{"formula": "Ca3Ge(SO4)2(OH)6·3H2O", "sg": "No. 194", "xc": "r2SCAN meta-GGA", "position of the strongest infrared absorption band [cm^-1]": 3558, "infrared intensity I_IR of the strongest IR-active phonon [km/mol]": 5660, "infrared intensity sum [km/mol]": 25556, "wavenumber of the highest-lying longitudinal polar phonon [cm^-1]": 3623}